La2GeI2 (#166), isolated sheet, 1L nanosheet by rVV10 → computed bandgap 0.40 eV